Formula & System & Functional & Remark & Fermi velocity relative to that of the undoped band, corrected for supercell zone folding & Spectral weight of the band crossing EF after unfolding [%] & B-projected weight of the band at EF [%] & Fraction of the band on the replaced host atom prior to doping, at the Fermi surface [%] \\
\hline
zinc-blende SiC (3C, F-43m) containing 7.6×10²⁰ B atoms/cm³ in place of 1.56% of the Si atoms & periodic array of neutral dopants, at the undoped r2SCAN lattice, no spin-orbit coupling & TASK on r²SCAN geometries & not checked against measurements & 0.97 & 92 & 1.3 & 0.4 \\